Compound & Case & Method & Force pulling the WF2 back (at 184.49 fs) [eV/Å] & Force pulling the WF2 back (at 236.79 fs) [eV/Å] & Force pulling the WF2 back (at 302.17 fs) [eV/Å] \\
\hline
tungsten (110) (clean starting surface, added fluorine coverage 7.1 nm⁻²) & recoil ejection of WF2 from the surface, recoil of 12.25 eV along the outward normal given to the entire WF2 group with the ligands it shares with neighbours, 10 W–W and 3 F–W surface bonds, W 1.55 Å beneath the top atom, cell area 0.85 nm², 0 K, one trajectory & r2SCAN molecular dynamics & 1.81 & 0.43 & 0.09 \\